[r2SCAN+rVV10] rock-salt MgO:Al,Li with 2 Al_Mg and 2 Li_Mg in 16 formula units, most stable of the configurations tested, unstressed P4/mmm structure (remark: not checked against measurements): mean bond distance around Mg = 2.076 Å, min. Mg bond length = 2.034 Å, effective CN of Mg atoms = 6, largest magnesium shift from the ideal position = 0.04 Å, mean bond distance around Li = 2.164 Å, min. Li bond length = 2.060 Å